Simulation summary

When CaZrIr2 intermetallic [P4/mmm] is calculated with vdW-DF-cx (remark: doubtful), the DOS within ~0.2 eV of E_F is 0.397 states/eV per atom and the average Fermi velocity is 5.079 10⁵ m/s. We ran HSE on Ir3Si [P4/mmm] and found that its DOS within ~0.2 eV of E_F is 0.915 states/eV per atom, its average Fermi velocity is 4.088 10⁵ m/s, its VRH shear modulus G is 116.5 GPa, its VRH-averaged elastic modulus E is 312.7 GPa, its c11 is 544.3 GPa and its c12 is 149.8 GPa. We ran r²SCAN on Hf3TiRh2 [P4mm] (-2.25% biaxial strain in the (001) plane) and found that its DOS within ~0.2 eV of E_F is 0.559 states/eV per atom, its ΔE vs. the undeformed cell is 11.66 meV/atom and its average in-plane stress (tensile positive) is -4.854 GPa. When nickel aluminum germanide (NiAlGe) [P4/nmm] is calculated with r²SCAN+rVV10, the DOS within ~0.2 eV of E_F is 0.332 states/eV per atom. We ran GGA-PBEsol on Sn2CGe [P-4m2] and found that its DOS within ~0.2 eV of E_F is 0.115 states/eV per atom, its VRH shear modulus G is 37.44 GPa, its VRH-averaged elastic modulus E is 97.03 GPa, its c11 is 127.2 GPa, its c12 is 57.60 GPa and its c13 is 59.24 GPa. We ran GGA-PBEsol on cesium cobalt phosphide (CsCo2P2) [I4/mmm] (under uniaxial strain of +0.8% in the [001] direction) and found that its DOS within ~0.2 eV of E_F is 0.422 states/eV per atom, its ΔE vs. the undeformed cell is 0.262 meV/atom and its uniaxial normal stress (compression negative) is 0.611 GPa. We ran HSE on chromium nitride (CrN) [P-6m2] and found that its DOS within ~0.2 eV of E_F is 0.421 states/eV per atom and its average Fermi velocity is 6.523 10⁵ m/s. We ran OFR2 on TaRh2Ru intermetallic [P4/mmm] (same cell size and shape as TaRh2Ni) and found that its DOS within ~0.2 eV of E_F is 0.737 states/eV per atom and its average Fermi velocity is 4.941 10⁵ m/s.